Formula, System, Functional, "Average O–Ga bond length (2 bonds of the defect O, 64-site supercell, single k-point) [angstrom]", "d(Mg–O) at the defect (64-atom host supercell, 1 k-point) [angstrom]"
AsGa, "Mg–O complex (Mg_Ga–O_As), Cs geometry, charge q = 0", RPBE at r²SCAN's lattice, 2.000, 2.009